First-principles data

Within r²SCAN+rVV10, Fr2Rb2Cu3AgTe4 (Cm) is found to have an average electron effective mass of 0.13 m_0.